| formula | system | functional | remark | C_Q (e²qQ/h) of ⁶⁷Zn [MHz] | quadrupolar asymmetry |
|---|---|---|---|---|---|
| low-density non-crystalline InGaZnO<sub>4</sub> (mass density 5.53 g/cm³) | Zn atom (neighbours O at 1.90, 1.99, 2.01 and 2.06 Å; nearest metal Ga at 2.73 Å; 2.07 Å from the defect) at an O vacancy (charge +2; the missing O was bonded to 1 In and 3 Zn; nearest metals Zn at 2.1 Å, In at 2.2 Å, Zn at 2.7 Å, Zn at 2.8 Å and Ga at 3.3 Å) | HSE06 on r²SCAN geometries | such values missed their lab check; a learned potential made the glass | -24.7 | 0.48 |